First-principles data

gaseous Ru(Me-amd)2(CO)⁺, doublet, cation of: carbonylbis(N,N'-dimethylacetamidinato)ruthenium by ωB97X-D3(BJ) -> maximum N-Ru-N angle 168 degrees